r2SCAN meta-GGA run on Y4Ag2GaAl [R-3m] finished: EFG Vzz (Al) = -0.09 ×10²¹ V/m², EFG asymmetry (Al) = 0.00, Al NQCC (absolute value) = 0.318 MHz, highest nuclear quadrupole resonance frequency of aluminum = 0.095 MHz
r2SCAN+rVV10 run on NaTlGe2Cl6 [C2/c] finished: V/N = 28.1 Å³ per atom
GW (G₀W₀@r2SCAN) run on gittinsite (CaZrSi2O7) finished: computed smallest direct band-gap energy Eg,dir = 7.83 eV, renormalisation factor Z at the valence-band maximum = 0.79, quasiparticle renormalization factor Z at the CBM = 0.82, computed electronic band gap Eg with SOC included = 7.79 eV, computed direct gap Eg,dir with spin-orbit coupling included = 7.83 eV
r2SCAN meta-GGA run on Nb12Sn3Sb [Pmmm] finished: bulk resistivity times mean free path along the axis where the product is largest = 13.5 ×10⁻¹⁶ Ω m²
r2SCAN+rVV10 run on Bi2AuF12 [P-1] finished: heat of formation = -1.79 eV atom⁻¹
r2SCAN meta-GGA run on SrPdPt2Ge2 [P-3m1] finished: Pd NQCC (absolute value) = 43.3 MHz, highest nuclear quadrupole resonance frequency of palladium = 13.0 MHz, EFG Vzz (Ge) = 8.01 ×10²¹ V/m², EFG asymmetry (Ge) = 0.00, Ge NQCC (absolute value) = 38.0 MHz, highest nuclear quadrupole resonance frequency of germanium = 6.33 MHz
r2SCAN meta-GGA run on Y2Cu5Ga5 [Pmmm] finished: plasma energy ħω_p = 4.69 eV, rms Fermi velocity ⟨v_F²⟩^(1/2) = 5.90 ×10⁵ m/s, ρλ = 14.0 ×10⁻¹⁶ Ω m², lowest Drude plasma frequency = 4.46 eV, maximum plasma energy ħω_p = 5.06 eV, resistivity × MFP along the best axis = 12.8 ×10⁻¹⁶ Ω m²
r2SCAN meta-GGA run on K2CrHf2S6 [C2/m] finished: magnetic moment per atom = 0.00 μB/atom
r2SCAN shifted to the HSE06 gap run on FrBeF3 [Pnma] finished: index of refraction along a at a wavelength of 589 nm = 1.46, b-axis refractive index at 589 nm = 1.46, nc(589 nm) = 1.47
r2SCAN meta-GGA run on Pd2RhGe [Fmmm] finished: bare intraband plasma frequency ħω_p = 3.49 eV, lowest bare plasma energy over all polarisations = 3.21 eV, lowest plasmon energy = 23.15 eV, −ε1/ε2 at 633 nm = 0.06, solar absorptance of an opaque sample = 39 %, visible light transmission (VLT) through a 10 nm film = 17 %
r2SCAN+rVV10 run on Na2LiTlCl6 [R3] finished: me* = 1.70 mₑ
r2SCAN meta-GGA run on Sc3IrC4 [Immm] finished: imaginary dielectric function ε2 (interband only) at 0.5 eV = 8.2, imaginary dielectric function ε2 (interband only) at 0.75 eV = 6.8, imaginary dielectric function ε2 (interband only) at 1 eV = 8.7, imaginary dielectric function ε2 (interband only) at 1.25 eV = 12, imaginary dielectric function ε2 (interband only) at 1.5 eV = 11, imaginary dielectric function ε2 (interband only) at 2 eV = 10
r2SCAN meta-GGA run on TlVO(SO4)2 [P212121] finished: energy offset between the first and second valence bands = 0.00 eV
r2SCAN meta-GGA run on La2FeRuSi2 [P-4m2] finished: EFG Vzz (La) = 1.63 ×10²¹ V/m², EFG asymmetry (La) = 0.66, La NQCC (absolute value) = 8.10 MHz, highest nuclear quadrupole resonance frequency of lanthanum = 1.66 MHz, EFG Vzz (Fe) = -0.44 ×10²¹ V/m², EFG asymmetry (Fe) = 0.00
r2SCAN+rVV10 run on Sn5TeSe5 [C2/m] finished: Bader partial charge averaged over Sn sites = 0.94 e, Bader partial charge averaged over Te sites = -0.57 e, Bader partial charge averaged over Se sites = -0.83 e
r2SCAN meta-GGA run on NiRhGe2 [Pmc21] finished: average Bader volume per Ni atom = 12.1 Å^3, average Bader volume per Rh atom = 16.3 Å^3, average Bader volume per Ge atom = 14.2 Å^3
r2SCAN+rVV10 run on Na2HgGeBr6 [R3] finished: V/N = 30.0 Å³ per atom
r2SCAN meta-GGA run on HfNi15Zn4 [P4/mmm] finished: total DOS at the Fermi energy calculated with SOC = 0.61 per eV per atom, cohesive energy including spin-orbit coupling = 4.20 eV atom⁻¹
r2SCAN meta-GGA run on Sr2TaNbO6 [Fm-3m] finished: reflectance dip wavelength = 420 nm, dip reflectivity R_dip = 2 %
r2SCAN meta-GGA run on Ni2MoGa [P4/mmm] finished: heat of formation = -0.17 eV atom⁻¹
r2SCAN+rVV10 shifted to the HSE06 gap run on K4PoSe [P4/mmm] finished: index of refraction at 589 nm for light polarized perpendicular to the c-axis = 2.05, nc(589 nm) = 2.06
r2SCAN meta-GGA run on Y2Mo2Ge2C [C2/m] finished: imaginary dielectric function ε2 (interband only) at 0.5 eV = 35, imaginary dielectric function ε2 (interband only) at 0.75 eV = 31, imaginary dielectric function ε2 (interband only) at 1 eV = 24, imaginary dielectric function ε2 (interband only) at 1.25 eV = 21, imaginary dielectric function ε2 (interband only) at 1.5 eV = 21, imaginary dielectric function ε2 (interband only) at 2 eV = 19
r2SCAN meta-GGA run on YAgZn2 [Fm-3m] finished: plasma energy ħω_p = 4.89 eV, rms Fermi velocity ⟨v_F²⟩^(1/2) = 6.95 ×10⁵ m/s, ρλ = 14.9 ×10⁻¹⁶ Ω m²
r2SCAN meta-GGA run on Ce4PuN5 [I4/mmm] finished: total DOS at the Fermi energy calculated with SOC = 0.95 per eV per atom